Computed values

1. rhombohedral ScGaAl₂Se₆ in R3, point defect Xeᵢ×, 40-atom supercell: LDA theoretical largest energy gap near the Fermi level 0.428 eV, theoretical ε(lowest unoccupied) − ε(highest occupied) 0.428 eV